DFT results

## LiCu3TiSe4 [P-43m]
r²SCAN results
r2SCAN high-frequency relative permittivity: 7.00

## CrB-type SrGe [Cmcm], (010) surface
PBE results
surface energy: 0.37 J m-2